Calculated properties

Crystal, Space group, Case, Method, Surface energy [J/m²]
strontium calcium chromium fluoride (SrCaCrF7), "Pnma, no. 62", "(001) face, top layer Ca, then 2 F", r2SCAN+U, 0.8
ordered RhIn0.75Ga0.25(001), "P4/mmm, no. 123", "top layer half a plane of In, then Rh and In", r²SCAN, 1.6
lanthanum nickel germanide (La3Ni2Ge4), "C2/m, no. 12", "(100) face, top layer half a plane of La, then Ge and Ni", r²SCAN, 1.2
L21 LaAg2In(110), -, "top layer LaAg2In, then LaAg2In", r²SCAN, 1.0
α-bismuth oxide(010), -, "top layer O, then Bi", r²SCAN, 0.3
cobalt aluminum silicide (Co3Al2Si), "P4/mmm, no. 123", "(001) face, top layer half a plane of Si, then Co", r²SCAN, 2.6
alpha-strontium pyrophosphate(001), -, "top layer O (out of 3 O), then P, O, 2 O (out of 3 O) and Sr", r²SCAN, 1.1
calcium thiosilicate(100), "Pnma, no. 62", "top layer Ca, then 2 S", r²SCAN, 0.6
luzonite Cu3AsS4(102), -, "top layer Cu3AsS4, then Cu3AsS4", r²SCAN, 0.3
barium lanthanum platinum oxide (Ba3LaPt2O9), "C2/c, no. 15", "(100) face, top layer 2 O, then O", r²SCAN, 1.0
lead phosphide (PbP7), "P21/c, no. 14", "(100) face, top layer P, then P and Pb", r²SCAN, 0.5
CsMnHP3O10(100), "C2, no. 5", "top layer half a plane of O, then P, O, half a plane of O and O", r2SCAN+U, 0.4
Na3MgHP2O8(001), "P-1, no. 2", "top layer half a plane of NaH, then O", r²SCAN, 0.6
SbSiTe3(10-14), "R-3, no. 148", "top layer Te, then Te, Sb and Si", r2SCAN+rVV10, 0.3
Sr2P4O12·6H2O, P-1, "(010) surface, ending in 2 H over H and O", r²SCAN, 0.3
Nb3AsTe3, P63/m, "(0001) surface, ending in Nb3AsTe3 over Nb3AsTe3", r²SCAN, 0.9